Computed values

compound  method  remark  thermodynamic threshold (T = 0 K) [eV]
gas-phase dissociative electron attachment e⁻ + TiEtCl3 → TiEtCl2 + Cl⁻  PBE0-D3(BJ)//ωB97X-D3(BJ)  not checked against measurements  0.66
SiFCl2⁻ formation by electron attachment to gas-phase SiF2Cl2 with loss of a neutral fluorine atom  B2GP-PLYP-D3(BJ)//ωB97X-D3(BJ)  not checked against measurements  3.97